When CsSnSbBr₆ (P312) is calculated with PET-OMat-S (machine-learned potential), the average volume per atom is 45.2 Å³ per atom.
We ran hybrid DFT (HSE06) on CaIn2Bi2 (P63/mmc) and found that its lowest q = 0 optical phonon frequency ν_opt (minus sign if imaginary) is 23.06 1/cm.
We ran DFT (PBEsol) on Cu₂ZnHfS₄ (P4̄2m) (remark: doubtful) and found that its orientationally averaged effective hole mass (harmonic average) is 1.136 mₑ.
We ran DD-r2SCANH on Mg₂LaTaO₆ (R3̄) and found that its theoretical smallest valence-to-conduction band gap at the same k-point is 6.842 eV and its median energy of optical transitions is 11.32 eV.
When NbMo2S3Se3 (P3m1) is calculated with HSE06+D3(BJ) (remark: doubtful: it includes the strain energy of another functional's geometry), the E_f is -0.94 eV per atom.
When IrCoAl₂ (P4/mmm) ((001) biaxial strain, ε = +3%) is calculated with hybrid DFT (HSE06), the theoretical VBM–CBM gap is 0.00 eV.
We ran hybrid DFT (HSE06) on VAu₃ (P6₃/mmc) (remark: not the ground state) and found that its density of states N(E) averaged over approximately EF ± 0.2 eV is 0.464 states/eV per atom, its spin polarization ratio near the Fermi energy is 28.01 % and its maximum site-projected spin moment is 2.869 μ_B.
When W₂Ir₃Pt₃ (P6̄m2) is calculated with MS0, the density of states N(E) averaged over approximately EF ± 0.2 eV is 0.913 states/eV per atom.
When GaAlSe2 (P-6m2) (-2% biaxial strain in the (0001) plane) is calculated with HSE06+D3, the average volume per atom is 24.5 Å³ per atom.
When S8O (Pca21) (at 6 GPa) is calculated with r2SCAN+D3(BJ), the theoretical smallest valence-to-conduction band gap at the same k-point is 2.189 eV.
When NbFeIr2 (P4/mmm) is calculated with MACE-MPA-0 (machine-learned potential), the E_f is -0.40 eV per atom.
We ran vdW-DF3-opt1 on ditantalum silicide (Ta₂Si) (I4/mcm) (+2.4% strain along the [110] axis, no transverse cell relaxation) and found that its density of states N(E) averaged over approximately EF ± 0.2 eV is 0.585 states/eV per atom, its strain energy is 10.12 meV/atom and its stress along the uniaxial loading direction (positive for tension) is 8.342 GPa.
We ran PET-OMat-S (machine-learned potential) on LuFeSi (Pnma) and found that its average volume per atom is 15.8 Å³ per atom.
When HfZrTiSiO8 (I-4) is calculated with MACE-MPA-0+D3(BJ) (machine-learned potential), the average volume per atom is 10.4 Å³ per atom.
When WV₄ (I4/m) ((001) biaxial strain, ε = -1%) is calculated with DFT (r2SCAN), the average volume per atom is 13.7 Å³ per atom.
We ran DFT (PBEsol) on CoRh₂Se₂O₂ (Imma) and found that its E_f is -0.42 eV per atom.